formula; case; method; remark; C_Q(¹⁷O) [MHz]
melt-quenched amorphous InGaZnO₄ (quench rate 3 K/ps); "O atom (bonded to 1 In and 2 Zn; 3.77 Å from the defect) at an O vacancy (charge 0; the missing O was bonded to 1 In, 1 Ga and 2 Zn; nearest metals Zn at 1.7 Å, Ga at 1.8 Å, Zn at 2.3 Å, In at 2.4 Å and Zn at 2.9 Å)"; HSE06 on r²SCAN geometries; "such values missed their lab check; a learned potential made the glass"; 3.80